DFT results

With PET-OMat-S (machine-learned potential), we obtain for ordered Sn0.25Ge0.75C (space group Pm) an energy of mixing from GeC and SnC in the R-3m structure of 54.21 meV/atom.